DFT results

BeCuO<sub>2</sub> (Pna2<sub>1</sub>, no. 33) / r2SCAN+U / cell volume per atom 8.8 Å³/atom
Mo<sub>2</sub>Nb<sub>2</sub>C<sub>3</sub> (C2/m, no. 12) / r2SCAN meta-GGA / cell volume per atom 12.1 Å³/atom